DFT results

r2SCAN+rVV10 run on Ba3Au2Zn2Sb4 in P-3m1 finished: interband part of Im ε(ω) at a photon energy of 0.5 eV = 8.1, interband part of Im ε(ω) at a photon energy of 0.75 eV = 5.3, interband part of Im ε(ω) at a photon energy of 1 eV = 4.5, interband part of Im ε(ω) at a photon energy of 1.25 eV = 3.6, interband part of Im ε(ω) at a photon energy of 1.5 eV = 6.2, interband part of Im ε(ω) at a photon energy of 2 eV = 21
r2SCAN with spin–orbit coupling run on Y4RuCl4 in C2/c finished: r²SCAN bandgap including SOC = 0.67 eV
r2SCAN with spin–orbit coupling run on Hf2TaFe in P4/mmm finished: magnetic anisotropy constant K = -2.11 MJ/m³, magnetic anisotropy ΔE = -0.94 meV per magnetic atom, spin magnetisation = 0.07 T
r2SCAN+U run on In2VO5 in Cmcm finished: mean net atomic charge of In from Bader analysis = 1.97 e, mean net atomic charge of V from Bader analysis = 2.24 e, mean net atomic charge of O from Bader analysis = -1.24 e
r2SCAN run on Na3CeF7 in Cm finished: ΔEf = -3.45 eV per atom
r2SCAN run on ScMgIr4 in F-43m finished: interband part of Im ε(ω) at a photon energy of 3 eV = 16, interband part of Im ε(ω) at a photon energy of 5 eV = 6.8
r2SCAN run on V3Pt5 in P4/mmm finished: closest V–Pt contact distance = 2.65 angstrom, shortest Pt–Pt bond length = 2.72 angstrom
r2SCAN run on CaPd(BO3)2 in R-3 finished: average Bader volume of Ca = 11.8 Å3, average Bader volume of Pd = 10.7 Å3, average Bader volume of B = 1.6 Å3, average Bader volume of O = 13.3 Å3
r2SCAN run on Nb2VW in Fm-3m finished: reflectance at 450 nm = 54 %, reflectance at 550 nm = 56 %, reflectance at 633 nm = 56 %, reflectance at 650 nm = 56 %
r2SCAN+rVV10 run on Au2TlP in I-42d finished: conduction-band effective mass = 0.23 m0
r2SCAN run on SrAs2P in C2/m finished: electron occupation of the 4s subshell per arsenic atom = 1.7, mean energy of the filled arsenic 4s states measured from the Fermi level = -11.28 eV, electron occupation of the 4p subshell per arsenic atom = 3.8, mean energy of the filled arsenic 4p states measured from the Fermi level = -3.49 eV, electron occupation of the 3p subshell per phosphorus atom = 3.4, mean energy of the filled phosphorus 3p states measured from the Fermi level = -4.89 eV
r2SCAN with spin–orbit coupling run on C9H20Br5N in I-4 finished: valence-band spin-splitting energy = 8 meV, spin-splitting coefficient αVB = 0.09 eV Å, spin-splitting energy ΔE (CB) = 0.00 meV
r2SCAN run on Sc2Au3In in P-3m1 finished: density of states at the Fermi level = 0.53 per eV per atom
r2SCAN+rVV10 run on CaLa2P in R-3m finished: mean atomic volume = 36.3 Å³ per atom
r2SCAN+U run on LiPbPuCl6 in P-31c finished: closest Li–Cl contact distance = 2.59 angstrom, closest Pu–Cl contact distance = 2.73 angstrom, closest Pb–Cl contact distance = 2.91 angstrom
r2SCAN run on Y6Pt13Al4 in Im-3m finished: reflectance at 450 nm = 42 %, reflectance at 550 nm = 48 %, reflectance at 633 nm = 53 %, reflectance at 650 nm = 56 %
r2SCAN run on Hf2NiAsP in P63/mmc finished: bulk modulus B = 165 GPa
r2SCAN+U run on Pu7GeBr12 in R-3 finished: average Bader volume of Pu = 24.5 Å3, average Bader volume of Ge = 34.3 Å3, average Bader volume of Br = 41.6 Å3
r2SCAN run on SrY2S4 in I-42d finished: mean net atomic charge of Sr from Bader analysis = 1.51 e, mean net atomic charge of Y from Bader analysis = 2.03 e, mean net atomic charge of S from Bader analysis = -1.39 e
r2SCAN with spin–orbit coupling run on Rb4MgCd3Cl12 in Im-3m finished: valence-band spin-splitting energy = 0.00 meV, spin-splitting coefficient αVB = 0.00 eV Å, spin-splitting energy ΔE (CB) = 0.00 meV, conduction-band spin-splitting constant α = 0.00 eV Å
r2SCAN+rVV10 run on Sr2CaAs2 in P-3m1 finished: electron effective mass in the ab plane = 0.47 m0, effective mass of electrons along the crystallographic c axis = 0.40 m0
r2SCAN+rVV10 run on BaCaNi in C2/m finished: magnitude of the Ca quadrupole coupling constant = 2.50 MHz, highest pure quadrupole resonance frequency of calcium = 0.505 MHz, principal EFG component Vzz at the Ni site = 1.91 ×10²¹ V/m², asymmetry parameter of the electric field gradient at Ni = 0.01, magnitude of the Ni quadrupole coupling constant = 7.47 MHz, highest pure quadrupole resonance frequency of nickel = 3.73 MHz
r2SCAN run on TaRhP in P-62m finished: maximum ρλ over the transport axes = 36.3 ×10⁻¹⁶ Ω m²
HSE06 run on LiFeAlF6 in P4_2nm finished: calculated lowest direct bandgap = 4.42 eV